C10H6N2O4 (space group #15) was studied in r2SCAN+rVV10, where its hole mass (at 6° from [10−1]) equals 9.0 m_e, its hole mass (along b) equals 12 m_e and its hole mass (at 23° from [101]) equals 49 m_e.
Within DFT (r2SCAN), K3Sm(BO3)2 (space group Pnma) is found to have a hole mass (along b) of 1.6 m_e and a hole mass (along c) of 42 m_e.
CsTlCdCl6 (space group #149) was studied in r2SCAN+rVV10, where its hole mass (in the ab plane) equals 7.2 m_e and its hole mass (along c) equals 44 m_e.
Within DFT (r2SCAN), Sr2B2O5 (space group #2) is found to have a hole mass (at 16° from [1−10]) of 4.2 m_e, a hole mass (at 19° from the normal to the ab plane) of 9.1 m_e and a hole mass (at 26° from the normal to the bc plane) of 15 m_e.
Tl3Pu2SbSe6 (space group #12) was studied in r2SCAN+rVV10, where its hole mass (at 12° from the normal to the bc plane) equals 1.5 m_e, its hole mass (along b) equals 4.8 m_e and its hole mass (at 12° from c) equals 4.9 m_e.
SrRhH5 (space group #57) was studied in DFT (r2SCAN), where its hole mass (along a) equals 0.35 m_e, its hole mass (along c) equals 1.6 m_e and its hole mass (along b) equals 15 m_e.
ZrH2Po (space group #160) was studied in DFT (r2SCAN), where its hole mass (in the ab plane) equals 0.20 m_e and its hole mass (along c) equals 0.82 m_e.
C12H11N5O (space group P21) was studied in r2SCAN+rVV10, where its hole mass (along b) equals 2.3 m_e and its hole mass (at 2° from the normal to the bc plane) equals 24 m_e.
Within DFT (r2SCAN), HgBeS2 (space group P-4m2) is found to have a hole mass (in the ab plane) of 0.78 m_e and a hole mass (along c) of 0.70 m_e.
Within DFT (r2SCAN), Li2HfN2 (space group #164) is found to have a hole mass (in the ab plane) of 0.42 m_e and a hole mass (along c) of 3.2 m_e.
Within r2SCAN+rVV10, CaGd2Po4 (space group #10) is found to have a hole mass (along b) of 0.39 m_e, a hole mass (along a) of 0.48 m_e and a hole mass (normal to the ab plane) of 0.85 m_e.
Tl2HfBr5Cl (space group #107) was studied in r2SCAN+rVV10, where its hole mass (in the ab plane) equals 1.5 m_e and its hole mass (along c) equals 0.94 m_e.